Ca$_3$Sn$_2$PbTe$_6$ (C2/m) by r²SCANh+SOC → energy of mixing from CaSnTe2 and CaPbTe2 in the P4/mmm structure -0.253 meV/atom